When Y5Ta2O12 (space group C2/m, monoclinic) is calculated with r2SCAN (remark: has imaginary modes), the min. phonon freq. (imag. as negative) is -273 cm^-1.
We ran r2SCAN+U on copper(I) dichromate (Cu2Cr2O7) (space group C2/c, monoclinic) (remark: has imaginary modes) and found that its min. phonon freq. (imag. as negative) is -46 cm^-1.
We ran r2SCAN+rVV10 on SrLaAuSeS2 (space group Cmcm, orthorhombic) (remark: has imaginary modes) and found that its min. phonon freq. (imag. as negative) is -26 cm^-1, its phonon cut-off frequency ν_max is 277 cm^-1 and its highest zone-center longitudinal optical phonon frequency is 272 cm^-1.
We ran r2SCAN on CaYGa3O7 (space group Cmm2, orthorhombic) (remark: has imaginary modes) and found that its min. phonon freq. (imag. as negative) is -76 cm^-1, its phonon cut-off frequency ν_max is 819 cm^-1 and its highest zone-center longitudinal optical phonon frequency is 819 cm^-1.
We ran r2SCAN+rVV10 on P2TeO6F2 (space group P-3, trigonal) (remark: has imaginary modes) and found that its min. phonon freq. (imag. as negative) is -96 cm^-1, its phonon cut-off frequency ν_max is 1200 cm^-1 and its highest zone-center longitudinal optical phonon frequency is 1182 cm^-1.
We ran r2SCAN+rVV10 on SnGe2F8 (space group C2/m, monoclinic) (remark: has imaginary modes) and found that its min. phonon freq. (imag. as negative) is -30 cm^-1, its phonon cut-off frequency ν_max is 622 cm^-1 and its highest zone-center longitudinal optical phonon frequency is 622 cm^-1.
When AgRhF5 (space group C2/c, monoclinic) is calculated with r2SCAN (remark: has imaginary modes), the min. phonon freq. (imag. as negative) is -18 cm^-1.
When calcium niobium oxynitride (CaNbO2N) (space group P2_1/c, monoclinic) is calculated with r2SCAN (remark: has imaginary modes), the min. phonon freq. (imag. as negative) is -335 cm^-1 and the phonon cut-off frequency ν_max is 892 cm^-1.
When K4CdV5O15Cl (space group P4, tetragonal) is calculated with r2SCAN (remark: has imaginary modes), the min. phonon freq. (imag. as negative) is -24 cm^-1, the phonon cut-off frequency ν_max is 1059 cm^-1 and the highest zone-center longitudinal optical phonon frequency is 1050 cm^-1.
We ran r2SCAN on YAg(SeO4)2 (space group R-3, rhombohedral) (remark: has imaginary modes) and found that its min. phonon freq. (imag. as negative) is -43 cm^-1, its phonon cut-off frequency ν_max is 970 cm^-1 and its highest zone-center longitudinal optical phonon frequency is 970 cm^-1.
We ran r2SCAN+U on Sr3CoSb2O9 (space group C2/m, monoclinic) (remark: has imaginary modes) and found that its min. phonon freq. (imag. as negative) is -67 cm^-1 and its phonon cut-off frequency ν_max is 768 cm^-1.
We ran r2SCAN+rVV10 on ZrS3 (space group Cmcm) (remark: has imaginary modes) and found that its min. phonon freq. (imag. as negative) is -20 cm^-1 and its phonon cut-off frequency ν_max is 543 cm^-1.